1. Al$_{5}$ScY$_{2}$N$_{8}$ (No. 1): DFT-LDA mixing energy relative to YSc$_{3}$N$_{4}$ and YAl$_{3}$N$_{4}$ in the C2/m structure 46.44 meV per atom